First-principles data

r2SCAN meta-GGA run on FeMg3Si2O8 (space group Pmc21), under uniaxial strain of +1.5% in the [010] direction finished: largest atomic spin magnetic moment = 3.658 μ_B, strain energy = 1.859 meV/atom, σ_uniaxial (tensile > 0) = 4.055 GPa